Computed values

| Formula | Case | Functional | Remark | ΔE‡ relative to the separated reactants [eV] | Activation energy from the adsorbed state [eV] | Transition-state destabilization by the inhibitor (positive if raised), inhibited minus uninhibited surface at their respective best sites [eV] |
|---|---|---|---|---|---|---|
| methylated a-SiO2 (SiOCH model) with 2.8 Si-CH3 and 1.4 OH per nm² | reaction Ru(tmm)(CO)3 → Ru(tmm)(CO)2* + CO (Ru(tmm)(CO)3 = tricarbonyl(trimethylenemethane)ruthenium) at a full inhibitor layer of acetic acid (bound by AcOH + OH* → C2H3O2* + H2O; 0.7 per nm²), cell footprint 1.45 nm² | HSE06-D3(BJ)//r2SCAN+rVV10 | not checked against measurements; an unconfirmed saddle; one patch of a glass that a learned potential made; the slab may have a lower form | 1.19 | 1.78 | 0.04 |